DFT results

At the B2GP-PLYP-D3(BJ)//ωB97X-D3(BJ) level, the gas-phase dissociative ionization e⁻ + ZrCp(NH2)2 → ZrCp(NH2)⁺ + NH2 + 2 e⁻ (remark: not checked against measurements) shows a thermochemical threshold energy at 0 K of 10.09 eV.

According to CCSD(T)//ωB97X-D3(BJ), the gas-phase ion-pair formation e⁻ + InHMeCl → InMeCl⁺ + H⁻ + e⁻ (remark: not checked against measurements) has a thermochemical threshold energy at 0 K of 9.14 eV.

According to CCSD(T)//ωB97X-D3(BJ), the gas-phase ion-pair formation e⁻ + SiFCl2I → SiCl2I⁺ + F⁻ + e⁻ (remark: not checked against measurements) has a thermochemical threshold energy at 0 K of 10.73 eV.

According to PBE0-D3(BJ)//ωB97X-D3(BJ), the reaction SiF2ClBr(g) + e⁻ → SiFClBr(g) + F⁻(g) (remark: not checked against measurements) has a thermochemical threshold energy at 0 K of 3.19 eV.